First-principles data

crystal	space group	system	functional	remark	result
Cs₂SCl₄Br₂	I4/mmm, #139	bromine-site selenium (SeBr), substituted fraction x = 1/8	HSE06 hybrid DFT	-	net μ_spin per cell 1 μ_B; largest local magnetic moment (spin contribution) 0.489 μ_B
V₄Pd₃ intermetallic	P6/mmm, #191	-	r²SCAN+rVV10	-	near-Fermi-level density of states (DOS, window half-width ≈ 0.4 eV) 1.080 states/eV per atom
YGaO₃ (yttrium gallium oxide)	C2/c, #15	oxygen-site nitrogen (NO) (site 1 of 3), substituted fraction x = 1/24	DSH	-	calculated largest energy gap near the Fermi level 4.431 eV; calculated E_LUMO − E_HOMO 4.431 eV; net μ_spin per cell 1 μ_B; largest local magnetic moment (spin contribution) 0.692 μ_B
Au₅Ag₄Al intermetallic	P4/mmm, #123	-	EAM (force field)	doubtful: it relaxed to a cell whose proportions differ from the given one's by over 8%; without LO-TO splitting	highest phonon wavenumber at q = 0 (without LO–TO splitting) 232 cm^-1
ZrTaSi (zirconium tantalum silicide)	P4/nmm, #129	neutral vacant tantalum site (VTa), 24 atoms per supercell	r²SCAN+rVV10+SOC	-	near-Fermi-level density of states (DOS, window half-width ≈ 0.4 eV) 0.530 states/eV per atom
PdNi₇ intermetallic	P4/mmm, #123	-	EAM (force field)	-	VRH shear modulus G 72.24 GPa; Hill-averaged Young's modulus 189.4 GPa; elastic tensor component C11 294.0 GPa; elastic tensor component C12 78.20 GPa; elastic tensor component C13 138.4 GPa; elastic tensor component C33 205.6 GPa
BaCuN	P-1	-	mBEEF	-	calculated E_LUMO − E_HOMO 0.083 eV
La₃PtSi₃ (lanthanum platinum silicide)	P1̄, #2	neutral native platinum interstitial (Ptᵢ), 28-atom supercell, referenced to the pure elements	PET-MAD-S 1.6 (machine-learned potential)	-	E_form -0.15 eV
NaBS2	R-3c	O substituting for S (2-fold site), 1 in 24	TASK	-	calculated largest energy gap near the Fermi level 3.559 eV; calculated E_LUMO − E_HOMO 3.559 eV
AuAgIn intermetallic	P3m1, #156	indium-site lead (PbIn) (site 4 of 4), substituted fraction x = 1/16	r2SCAN meta-GGA	doubtful	energy of substitution 0.52 eV
YSc₅P₆ (yttrium scandium phosphide)	C2/m, #12	(010) surface plane, 11.3-Å-thick slab	PET-MAD-S 1.6 (machine-learned potential)	-	surface energy 1.68 J/m2
FeRhCo2	I-4m2	-	PET-OMat-S (machine-learned potential)	-	VRH shear modulus G 69.65 GPa; Hill-averaged Young's modulus 178.8 GPa; elastic tensor component C11 185.2 GPa; elastic tensor component C12 116.5 GPa; elastic tensor component C13 111.4 GPa; elastic tensor component C33 189.7 GPa
InSb-I	-	indium-site gold (AuIn), substituted fraction x = 1/16	r2SCAN meta-GGA	-	calculated E_LUMO − E_HOMO 0.000 eV
AlGa₂AsSe₃	Cm, #8	aluminum-site mercury (HgAl), substituted fraction x = 1/6	r²SCAN+D3(BJ)-ATM	-	energy of substitution 2.15 eV
Ba₂InGa₃Ge₄ (barium indium gallium germanide)	P4̄m2, #115	indium-site zinc (ZnIn), substituted fraction x = 1/4	HSE06 hybrid DFT	-	near-Fermi-level density of states (DOS, window half-width ≈ 0.4 eV) 0.266 states/eV per atom
HfZr₃Ti₄As₄ (hafnium zirconium titanium arsenide)	Amm2, #38	-	r2SCAN meta-GGA	-	transverse acoustic velocity v_T in polycrystalline form 3.212 km s⁻¹; Debye temperature Θ_D from the average sound velocity 409.6 K
MgNi₂In₄ intermetallic	R3̄m, #166	(101̄1) surface plane, 3.7-Å-thick slab	HSE06 hybrid DFT	doubtful: it includes the strain energy of another functional's geometry	surface energy 0.82 J/m2
MoN (molybdenum nitride)	P3m1, #156	-	r2SCAN meta-GGA	-	near-Fermi-level density of states (DOS, window half-width ≈ 0.4 eV) 0.552 states/eV per atom
Rb2K2CdP2	R-3m	-	r2SCAN meta-GGA	-	enthalpy of formation -0.45 eV atom⁻¹
Fe	-	slab cut parallel to the (0001) plane, t ≈ 8 Å, outermost Fe atoms replaced with Ni	r2SCAN meta-GGA	-	magnetic moment 1.69 μ_B/atom
Co₄Zn intermetallic	I4/m, #87	(110) surface plane, 11.8-Å-thick slab	HSE06 hybrid DFT	doubtful: it includes the strain energy of another functional's geometry	surface energy 1.82 J/m2
SrCu3	-	(11-20) film, about 10 Å thick	DFT (PBEsol)	-	work function Φ 3.40 eV
MgHfSn₂ intermetallic	R3̄m, #166	(101̄0) surface plane, 3.8-Å-thick slab	DFT (PBEsol)	doubtful	near-Fermi-level density of states (DOS, window half-width ≈ 0.2 eV) 0.746 states/eV per atom
CoPt₃Se₈ (cobalt platinum selenide)	R3̄m, #166	ultrathin sheet, 2L	rVV10	-	work function Φ 5.62 eV